DFT results

crystal; symmetry; case; functional; remark; result
non-crystalline In–Ga–Zn oxide with [In]:[Ga]:[Zn] = 1:4:1; -; "Zn atom (bonded to 5 O; 3.78 Å from the defect) at an O vacancy (charge +2; the missing O was bonded to 2 In and 1 Ga; nearest metals Ga at 2.2 Å, In at 2.5 Å, In at 2.6 Å, Ga at 3.1 Å and In at 3.4 Å)"; LAK on r2SCAN geometries; "such values missed their lab check; a learned potential made the glass"; C_Q (e²qQ/h) of ⁶⁷Zn 14.8 MHz
tetragonal (P42/nmc) Hf0.5Zr0.5O2 with Sc on 12.5% of the cation sites and compensating vacancies on 3.12% of the O sites; -; clamped to the polar phase's (111) plane at -2% biaxial strain, in its own lowest orientation, one quasi-random Hf14Zr14Sc4O62 cell; r2SCAN+rVV10; -; "V/N_cation 32.66 Å3; mean in-plane stress (tensile positive) -3.3 GPa"
amorphous In-Ga-Zn oxide (In:Ga:Zn = 1:2:1); -; "O atom (bonded to 3 Ga; 3.01 Å from the defect) at interstitial H (charge -1; as H on metal; nearest metals Zn at 1.7 Å, Ga at 1.9 Å, Ga at 2.5 Å, Ga at 2.8 Å and Zn at 3.1 Å)"; DFT-r2SCAN; "such values missed their lab check; a learned potential made the glass; usually not the lowest form at this charge; includes a lasting rearrangement of the glass"; "NQCC C_Q for ¹⁷O 5.83 MHz; ηQ 0.21"
β-Ga2O3; -; Hg incorporated on the Ga sublattice (Hg_Ga), on the Ga site with 6 O neighbours at a mean 2.00 Å, net spin 2 μB at charge +1 and 1 μB at charge 0; DFT-HSE06; such energies were too low in their lab check; "vertical emission energy for radiative electron capture at charge state +1 2.22 eV; vertical absorption energy for exciting an electron from the defect at charge 0 to the conduction band 3.88 eV"
Li1 Nb1 O3; R3c; LiNbO3-type structure, in shear on (01-12) along [01-1-1], other stresses relaxed; DFT-r2SCAN; on a k-mesh that may miss the band edges; "calculated Eg at 14% strain in shear 3.77 eV; calculated Eg at 15.8% strain in shear 3.55 eV; calculated Eg at 16.6% strain in shear 3.43 eV"
CH3CH2CH3 adsorbed on the Al/Ir termination of IrAl(110); -; -; rev-vdW-DF2; -; intra-adsorbate C–C bond length 1.52 Å
the reaction SiN(CH3)2* + H* → HN(CH3)2* + Si* on Si-terminated TaSi2(10-12); -; -; rev-vdW-DF2; not checked against measurements; ΔrE for separately adsorbed species 0.24 eV
gas-phase reaction Cd(OiPr)2 → Cd(OiPr) + OiPr; -; -; a collision-limit estimate on r2SCAN-D4//PBE0-D3(BJ); not checked against measurements; "log10(k∞,max/s⁻¹) at 200 °C -10.1; log10(k∞,max/s⁻¹) at 300 °C -4.8; log10(k∞,max/s⁻¹) at 400 °C -1.1"